{"formula": "YPd2O4", "sg": "I4_1/a, no. 88", "xc": "r2SCAN", "√⟨u²⟩ per Cartesian component for Y at 298 K [Å]": 0.070, "√⟨u²⟩ per Cartesian component for Pd at 298 K [Å]": 0.066, "√⟨u²⟩ per Cartesian component for O at 298 K [Å]": 0.077}
{"formula": "SrGaSbO", "sg": "P63mc", "xc": "r2SCAN", "√⟨u²⟩ per Cartesian component for Sr at 298 K [Å]": 0.100, "√⟨u²⟩ per Cartesian component for Ga at 298 K [Å]": 0.099, "√⟨u²⟩ per Cartesian component for Sb at 298 K [Å]": 0.096, "√⟨u²⟩ per Cartesian component for O at 298 K [Å]": 0.104}
{"formula": "GeAsSe", "sg": "C2/m, no. 12", "xc": "r2SCAN+rVV10", "√⟨u²⟩ per Cartesian component for Ge at 298 K [Å]": 0.107, "√⟨u²⟩ per Cartesian component for As at 298 K [Å]": 0.108, "√⟨u²⟩ per Cartesian component for Se at 298 K [Å]": 0.125}
{"formula": "L21 Ni2NbAl", "xc": "r2SCAN", "√⟨u²⟩ per Cartesian component for Ni at 298 K [Å]": 0.125, "√⟨u²⟩ per Cartesian component for Nb at 298 K [Å]": 0.075, "√⟨u²⟩ per Cartesian component for Al at 298 K [Å]": 0.079}
{"formula": "MgNiGe2O6", "sg": "C2/c", "xc": "r2SCAN+U", "√⟨u²⟩ per Cartesian component for Mg at 298 K [Å]": 0.081, "√⟨u²⟩ per Cartesian component for Ni at 298 K [Å]": 0.070, "√⟨u²⟩ per Cartesian component for Ge at 298 K [Å]": 0.067, "√⟨u²⟩ per Cartesian component for O at 298 K [Å]": 0.087}
{"formula": "Ca2Pt3O8", "sg": "R-3m, no. 166", "xc": "r2SCAN", "√⟨u²⟩ per Cartesian component for Ca at 298 K [Å]": 0.080, "√⟨u²⟩ per Cartesian component for Pt at 298 K [Å]": 0.063, "√⟨u²⟩ per Cartesian component for O at 298 K [Å]": 0.080}
{"formula": "Sr2Cu3O4Cl2", "sg": "I4/mmm", "xc": "r2SCAN", "√⟨u²⟩ per Cartesian component for Sr at 298 K [Å]": 0.097, "√⟨u²⟩ per Cartesian component for Cu at 298 K [Å]": 0.091, "√⟨u²⟩ per Cartesian component for O at 298 K [Å]": 0.104, "√⟨u²⟩ per Cartesian component for Cl at 298 K [Å]": 0.123}
{"formula": "europium hydride bromide", "sg": "P4/nmm, no. 129", "xc": "r2SCAN", "√⟨u²⟩ per Cartesian component for Eu at 298 K [Å]": 0.104, "√⟨u²⟩ per Cartesian component for H at 298 K [Å]": 0.159, "√⟨u²⟩ per Cartesian component for Br at 298 K [Å]": 0.113}
{"formula": "Li2Si2O5", "sg": "Ccc2", "xc": "r2SCAN", "√⟨u²⟩ per Cartesian component for Li at 298 K [Å]": 0.106, "√⟨u²⟩ per Cartesian component for Si at 298 K [Å]": 0.069, "√⟨u²⟩ per Cartesian component for O at 298 K [Å]": 0.094}
{"formula": "YCrSeO6", "sg": "P-31c, no. 163", "xc": "r2SCAN+U", "√⟨u²⟩ per Cartesian component for Y at 298 K [Å]": 0.067, "√⟨u²⟩ per Cartesian component for Cr at 298 K [Å]": 0.059, "√⟨u²⟩ per Cartesian component for Se at 298 K [Å]": 0.054, "√⟨u²⟩ per Cartesian component for O at 298 K [Å]": 0.074}
{"formula": "Hf4Co7Ge6", "sg": "Im-3m, no. 229", "xc": "r2SCAN", "√⟨u²⟩ per Cartesian component for Hf at 298 K [Å]": 0.069, "√⟨u²⟩ per Cartesian component for Co at 298 K [Å]": 0.064, "√⟨u²⟩ per Cartesian component for Ge at 298 K [Å]": 0.064}
{"formula": "Lu4Zr3O12", "sg": "P-1, no. 2", "xc": "r2SCAN", "√⟨u²⟩ per Cartesian component for Lu at 298 K [Å]": 0.063, "√⟨u²⟩ per Cartesian component for Zr at 298 K [Å]": 0.062, "√⟨u²⟩ per Cartesian component for O at 298 K [Å]": 0.077}
{"formula": "gamma-TiH", "sg": "P42/mmc", "xc": "r2SCAN", "√⟨u²⟩ per Cartesian component for Ti at 298 K [Å]": 0.081, "√⟨u²⟩ per Cartesian component for H at 298 K [Å]": 0.129}
{"formula": "DyMoO4F", "sg": "P2_1/c, no. 14", "xc": "r2SCAN", "√⟨u²⟩ per Cartesian component for Dy at 298 K [Å]": 0.074, "√⟨u²⟩ per Cartesian component for Mo at 298 K [Å]": 0.076, "√⟨u²⟩ per Cartesian component for O at 298 K [Å]": 0.103, "√⟨u²⟩ per Cartesian component for F at 298 K [Å]": 0.108}
{"formula": "Mg2Ga2Te5", "sg": "P-3m1, no. 164", "xc": "r2SCAN+rVV10", "√⟨u²⟩ per Cartesian component for Mg at 298 K [Å]": 0.143, "√⟨u²⟩ per Cartesian component for Ga at 298 K [Å]": 0.121, "√⟨u²⟩ per Cartesian component for Te at 298 K [Å]": 0.121}
{"formula": "CdZn3O4", "sg": "Pmn2_1, no. 31", "xc": "r2SCAN", "√⟨u²⟩ per Cartesian component for Cd at 298 K [Å]": 0.102, "√⟨u²⟩ per Cartesian component for Zn at 298 K [Å]": 0.092, "√⟨u²⟩ per Cartesian component for O at 298 K [Å]": 0.092}